With LDA, we obtain for a SrZrO3-based perovskite alloy with 1 Sc on the Zr sublattice and 1 F on the O sublattice per 8 formula units (lowest-energy config. found, stress = 0, SG P1, pseudocubic a ≤ b ≤ c, single domain, 0 K, const. strain) (remark: the same calculation in r2SCAN+rVV10 missed its lab check) a min. principal dielectric constant (static) of 26.8, a median eigenvalue of the static permittivity tensor εs of 29.6 and a largest eigenvalue of the static dielectric tensor of 31.9.

Calculations on Zn-doped rock-salt MgO (8 Zn replacing Mg in 16 formula units) (single stress-free SQS, space group P1, pseudocubic axes a ≤ b ≤ c, single-domain response at 0 K and constant strain) with PBEsol (remark: the same calculation in r2SCAN+rVV10 missed its lab check; r2SCAN+rVV10 misses the rise in permittivity seen in real (Be,Mg)O films) yield a min. principal dielectric constant (static) of 15.8, a median eigenvalue of the static permittivity tensor εs of 16.2 and a largest eigenvalue of the static dielectric tensor of 16.9.

Calculations on rutile TiO2 with 4 interstitial H and 1 Ti vacancy in 16 formula units (most stable of the configurations considered, sp. gr. P1, a ≤ b (ideal rutile axes), single domain at 0 K, cell fixed at its stress-free shape and volume) with PBEsol (remark: the same calculation in r2SCAN+rVV10 missed its lab check; the rutile cell can't hold a distortion that may lower it; a very soft mode makes the permittivity uncertain along one axis; functionals disagree over twofold along one direction; the cell is polar, so this may be a frozen ferroelectric's response; undoped rutile TiO2 comes out much too soft) yield a min. principal dielectric constant (static) of 169, a median eigenvalue of the static permittivity tensor εs of 218 and a largest eigenvalue of the static dielectric tensor of 550.

Calculations on Ruddlesden-Popper Sr4Ti3O10 with 1 La for Sr and 1 Sc for Ti in 2 formula units (lowest arrangement found, stress-free, space group P1, the ideal Ruddlesden-Popper cell's axes a ≤ b, single domain at 0 K and fixed strain) with LDA (remark: the same calculation in r2SCAN+rVV10 missed its lab check; the Ruddlesden-Popper cell can't hold tilts that may lower it; the cell is polar, so this may be a frozen ferroelectric's response) yield a min. principal dielectric constant (static) of 29.7, a median eigenvalue of the static permittivity tensor εs of 81.1 and a largest eigenvalue of the static dielectric tensor of 103.

With r2SCAN+rVV10 with PBEsol's Born charges and ε∞, we obtain for a BaTiO3-based perovskite alloy with 1 Nb on the Ti sublattice and 1 N on the O sublattice per 8 formula units (lowest-energy ordering found, stress-free Cm structure, pseudocubic setting with a ≤ b ≤ c, clamped single-domain response at 0 K) (remark: this method missed its lab check; the cell is polar, so this may be a frozen ferroelectric's response) a min. principal dielectric constant (static) of 24.8, a median eigenvalue of the static permittivity tensor εs of 55.3 and a largest eigenvalue of the static dielectric tensor of 70.7.

With PBEsol, we obtain for perovskite SrTiO3 with 4 Ba for Sr in 8 formula units (one quasi-random cell, (111) film at 0% biaxial strain, space group Cc, pseudocubic axes a ≤ b ≤ c, single domain at 0 K and fixed strain) (remark: the same calculation in r2SCAN+rVV10 missed its lab check; for one orientation of the dopants; the cell is polar, so this may be a frozen ferroelectric's response; omits the quantum motion that keeps real SrTiO3 non-polar) a min. principal dielectric constant (static) of 63.3, a median eigenvalue of the static permittivity tensor εs of 129 and a largest eigenvalue of the static dielectric tensor of 149.

With LDA, we obtain for perovskite-type BaTiO3 co-doped on the Ti sublattice with 1 In and 1 Ta per 8 formula units (lowest-energy ordering found, stress-free Cm structure, pseudocubic setting with a ≤ b ≤ c, clamped single-domain response at 0 K) (remark: the same calculation in r2SCAN+rVV10 missed its lab check; the cell is polar, so this may be a frozen ferroelectric's response) a min. principal dielectric constant (static) of 31.7, a median eigenvalue of the static permittivity tensor εs of 71.9 and a largest eigenvalue of the static dielectric tensor of 80.7.

With r2SCAN+rVV10 with PBEsol's Born charges and ε∞, we obtain for anatase TiO2 with 1 In for Ti and 1 Cl for O in 16 formula units (lowest arrangement found, stress-free, space group Pm, the ideal anatase cell's axes a ≤ b, single domain at 0 K and fixed strain) (remark: this method missed its lab check; the cell is polar, so this may be a frozen ferroelectric's response) a min. principal dielectric constant (static) of 25.3, a median eigenvalue of the static permittivity tensor εs of 78.4 and a largest eigenvalue of the static dielectric tensor of 91.6.

With LDA, we obtain for perovskite KTaO3 with 6 Ta replaced by Nb in a supercell of 8 formula units (1 SQS, σ = 0, Cm, apc ≤ bpc ≤ cpc, monodomain, 0 K, clamped lattice) (remark: the same calculation in r2SCAN+rVV10 missed its lab check; functionals disagree over twofold along one direction; the cell is polar, so this may be a frozen ferroelectric's response; one mode may be slightly unstable; the soft mode is very sensitive to the pseudopotentials) a min. principal dielectric constant (static) of 70.5, a median eigenvalue of the static permittivity tensor εs of 138 and a largest eigenvalue of the static dielectric tensor of 179.

With PBEsol, we obtain for Be-doped rock-salt SrO (2 Be replacing Sr in 16 formula units) (single stress-free SQS, space group P-1, pseudocubic axes a ≤ b ≤ c, single-domain response at 0 K and constant strain) (remark: the same calculation in r2SCAN+rVV10 missed its lab check) a min. principal dielectric constant (static) of 14.8, a median eigenvalue of the static permittivity tensor εs of 15.6 and a largest eigenvalue of the static dielectric tensor of 16.7.